DFT results

Within rev-vdW-DF2, In3AlSb2As2 (Pmm2) (remark: doubtful: it includes the strain energy of another functional's geometry) is found to have an excess enthalpy over a mechanical mixture of Pmm2 In3AlAs4 and Pmm2 In3AlSb4 of 20.58 meV atom⁻¹.